Calculated properties

HSE06 gives Mg5AgIn in P4/mmm a DOS near EF (about ±0.2 eV) of 0.280 states/eV per atom. LDA predicts that Fe3IrSc2 in R-3m, No. 166 (120° spin configuration) has a DOS near EF (about ±0.2 eV) of 0.971 states/eV per atom, a max. atomic spin moment ms of 1.435 μ_B and an energy referenced to the calculation started from parallel spins of 68.72 meV per Fe atom.